NiSi2 in Fm-3m, P on Si's site near Si on Ni's site by DFT (r2SCAN) (remark: not checked against measurements; the real crystal may never be dilute in its defects) -> formation energy relative to that of P on Ni's site -0.16 eV